{"formula": "a-Si₃N₄ slab terminated by NH₂ (4.3 nm⁻²) and NH (4.3 nm⁻²)", "case": "reaction N-H* + SiH3(NSi2H6) → N-SiH2(NSi2H6)* + H2, A = 1.16 nm² per cell", "xc": "ωB97M-V//r2SCAN+rVV10", "remark": "not checked against measurements; its edge-sharing tetrahedra may be unusually reactive; one patch of a glass that a learned potential made; the slab has a lower form", "adsorbed-product state energy with respect to the isolated reactants [eV]": -1.14, "ΔE, separated reactants → separated products [eV]": -1.04, "product desorption energy [eV]": 0.10}
{"formula": "alpha-quartz SiO₂", "case": "As_{Si}–N_{O} complex, charge +1, spin 1/2, about C1 symmetry, nucleus: O with 2 Si at 1.59 to 1.62 Å, 2.63 Å from the atom with the most spin", "xc": "r2SCAN on HSE06 geometries", "¹⁷O quadrupole coupling constant [MHz]": -5.05, "Voronoi atomic spin population ρ [electrons]": 0.007}
{"formula": "amorphous Ga-Zn-O with Ga:Zn = 1:2", "case": "metal atom (of those within 4 Å) whose 1s level changes most at interstitial H (charge +1)", "xc": "LAK on r2SCAN geometries", "remark": "such values missed their lab check; a learned potential made the glass; most sites include a lasting rearrangement of the glass", "gallium-71 quadrupolar coupling magnitude C_Q averaged across 5 sites where the atom is gallium [MHz]": 14.1, "minimum absolute ⁷¹Ga quadrupolar coupling constant C_Q among 5 sites where that atom is Ga [MHz]": 9.2, "maximum absolute ⁷¹Ga quadrupolar coupling constant C_Q among 5 sites where that atom is Ga [MHz]": 21.8, "1σ variability of the ⁷¹Ga QCC magnitude (C_Q) among 5 Ga sites [MHz]": 5.6}
{"formula": "bare Mo(110) surface", "case": "ordered monolayer of the amine C6H7N (R-NH2 → RNH2*, R = phenyl), areal density 4.77 nm⁻², 2-molecule supercell", "xc": "optB88-vdW on rev-vdW-DF2 geometries", "remark": "not checked against measurements", "SAM formation energy per molecule vs the unfunctionalized surface and gas-phase precursor (negative if exothermic) [eV]": -1.20}
{"formula": "SiGe (F-43m) with P on 6.25% of the Ge sites (1.5×10²¹ cm⁻³)", "case": "ordered alloy, periodic array of neutral dopants, at the undoped r2SCAN lattice, no spin-orbit coupling", "xc": "TASK on r2SCAN geometries", "remark": "the same calculation in HSE06 missed its lab check", "rigid-band electron optical effective mass of the undoped host at equal carrier density [m_0]": 0.383, "rigid-band unscreened plasma energy of the pristine host at equal electron density [eV]": 2.30}
{"formula": "low-density a-InGaZnO₄ (ρ = 5.24 g/cm³)", "case": "O atom (bonded to 1 In and 2 Ga; to 1 In, 2 Ga and 1 Zn without the defect; 3.98 Å from the defect) at an O vacancy holding two H (charge 0; as two H on metals; the missing O was bonded to 2 In and 2 Zn; nearest metals In at 1.9 Å, In at 2.2 Å, Zn at 2.3 Å, Zn at 2.3 Å and Ga at 3.4 Å)", "xc": "r2SCAN", "remark": "such values missed their lab check; a learned potential made the glass", "¹⁷O C_Q [MHz]": 4.37, "η_Q": 0.84}
{"formula": "(001)-oriented CoSi–O–CoSi sandwich with B20-structure leads and 15.6 interlayer atoms per nm²", "case": "stacking from bottom to top, close-packed rows parallel", "xc": "RPBE", "remark": "the same calculation in r2SCAN missed its lab check; an idealized interface; the parted faces rebuild; a lower structure may exist", "minimum work of separation [J m-2]": 0.68}
{"formula": "gas-phase reaction SiH2(NMe2)2 → Si(NMe2)2 + H2", "xc": "r2SCAN-D4//PBE0-D3(BJ)", "remark": "the same calculation in ωB97M-V missed its lab check", "one-step activation enthalpy at 298 K [kJ mol⁻¹]": 285.7}